molybdenum phosphide (P-6m2, no. 187) by r2SCAN → resistivity–mean free path product in the basal plane 13.11 10⁻¹⁶ Ω m², ρ_0λ along c 9.184 10⁻¹⁶ Ω m²
WIrCoAl (P4mm, no. 99) by PBEsol → resistivity–mean free path product in the basal plane 13.90 10⁻¹⁶ Ω m²
FeCo2Ni (P4/mmm, no. 123), on the lattice of FePt2Ni by PBE → resistivity–mean free path product in the basal plane 7.548 10⁻¹⁶ Ω m², ρ_0λ along c 7.364 10⁻¹⁶ Ω m²
ZrTaC2 (R-3m, no. 166) by PBE → resistivity–mean free path product in the basal plane 10.81 10⁻¹⁶ Ω m², ρ_0λ along c 9.613 10⁻¹⁶ Ω m²